Calculated properties

HfOs2 (Fd-3m) by GGA-PBE -> mass density 18.39 g/cc, decomposition energy ΔE_d (compound minus competing phases) 123 meV per atom, atomization energy per atom 8.06 eV per atom, DOS at the Fermi level 1.01 per eV per atom
Ti6PtGe (Pm-3) by r²SCAN (remark: the magnetic order is undecided) -> maximum local moment m_max 0.06 Bohr magnetons, magnetization 0.05 T, absolute spin polarisation at the Fermi level 11 %, energy of the lowest non-ferromagnetic order relative to the ferromagnetic state 1 meV per magnetic atom
MgAl2Te4 (I-4) by HSEsol -> ΔE_f -0.70 eV per atom
Pr4Ra3O9 (R3, No. 146) by GGA-PBEsol -> energy to promote an f electron to empty band states (Hubbard-I limit) 4.5 eV
PbBa4Ra4Ge3 (Pm, No. 6) by r2SCAN+rVV10 -> B_0 24 GPa
Ba2PbHfO6 (P4/mbm) by HSE -> theoretical band gap 1.96 eV
U2PS (R-3m, No. 166) by r²SCAN -> maximum local moment m_max 2.27 Bohr magnetons, magnetization 0.69 T, absolute spin polarisation at the Fermi level 9 %, energy of the lowest non-ferromagnetic order relative to the ferromagnetic state 23 meV per magnetic atom
CsLiSO4 (F-43m) by r²SCAN -> mass density 3.12 g/cc, decomposition energy ΔE_d (compound minus competing phases) 37 meV per atom, atomization energy per atom 4.39 eV per atom
Hg3PtCa6 (Immm, No. 71) by r²SCAN -> theoretical band gap 0.00 eV
YScGe (P4/nmm) by r²SCAN -> mass density 4.93 g/cc, decomposition energy ΔE_d (compound minus competing phases) 25 meV per atom, atomization energy per atom 4.84 eV per atom, DOS at the Fermi level 0.62 per eV per atom
LiYTe2 (R-3m) by HSE -> net spin moment 0.00 Bohr magnetons per atom
antiperovskite InNd3N (Pm-3m, No. 221) by GGA-PBE -> ΔE_f -0.85 eV per atom
Pa2BaRb2O7 (I4/mmm, No. 139) by r²SCAN -> ΔE_f -3.30 eV per atom
EuSrS2 (P4/mmm, No. 123) by r2SCAN+U, with Eu²⁺ and U = 5 eV -> energy position of the first unoccupied 4f state from r²SCAN+U 11.2 eV, position of the highest occupied 4f level (r2SCAN+U) 0.8 eV
HfLi2I6 (R3, No. 146) by r2SCAN+rVV10 -> atomic volume 34.0 Å^3/atom
CuCsF6 (R-3m, No. 166) by HSE -> net spin moment 0.00 Bohr magnetons per atom